First-principles data

According to r2SCAN+rVV10, a hexagonal wurtzite Al0.75Sc0.25N(0001) slab between the N-terminated (111) surfaces of two ZrN electrodes shorted together (8 cation planes thick, ordered alloy with zigzag chains of the rarer cation, rock-salt ZrN strained to fit the film, single domain, at the interface that the polarization points away from) (remark: not checked against measurements; an electrode reconstructed; an interface reacted; the film reconstructed here) has a number of contacts per unit area between film Al and electrode Zr atoms of 16.7 per nm², a minimum Al(film)–Zr(electrode) interatomic distance d_min of 2.82 Å, an average Al(film)–Zr(electrode) contact distance of 3.12 Å, a number of contacts per unit area between film Sc and electrode Zr atoms of 25.1 per nm², a minimum Sc(film)–Zr(electrode) interatomic distance d_min of 3.71 Å and an average Sc(film)–Zr(electrode) contact distance of 3.88 Å.